Calculated properties

amorphous InGaZnO4, Ga atom (bonded to 4 O; 2.76 Å from the defect) at an O vacancy holding one H (charge -1; as H on metal; the missing O was bonded to 1 In, 2 Ga and 1 Zn; nearest metals Zn at 1.8 Å, Ga at 2.2 Å, Ga at 2.4 Å, In at 2.5 Å and Ga at 2.9 Å) | HSE06 on r²SCAN geometries (remark: such values missed their lab check; a learned potential made the glass; it may ionize in a larger cell; metals trap two of the electrons, and in HSE06 such forms are almost never as stable as charge +1; includes a lasting rearrangement of the glass) | C_Q(⁷¹Ga): 14.8 MHz